Calculated properties

When the reaction H2S(g) → SH* + H* (dissociative adsorption) at two bonded surface atoms (bare Ge and bare Ge) on otherwise H-terminated Ge(110) (1.36 nm² simulation cell) is calculated with r2SCAN+rVV10, the S–Ge distance for the bond formed in the reaction, in the product is 2.26 Å and the H–Ge distance for the bond formed in the reaction, in the product is 1.54 Å.